Computed values

| Crystal | Case | Functional | Remark | ΔE_B(Zn 1s, initial state) with respect to the pristine-film Zn average [eV] | Zn 1s binding energy shift in the initial-state approximation, relative to the same atom without the defect [eV] |
|---|---|---|---|---|---|
| InGaZnO4 with an amorphous structure | Zn atom (bonded to 5 O; 2.60 Å from the defect) at interstitial H (charge +1; as a hydroxyl; nearest metals Ga at 2.3 Å, Ga at 2.4 Å, Zn at 2.6 Å, Zn at 2.6 Å and Ga at 2.9 Å) | r²SCAN | not checked against measurements; a learned potential made the glass; without the cell's charged background, about 0.2 eV higher per unit of positive charge; with the core hole its sign may differ | 0.15 | 0.07 |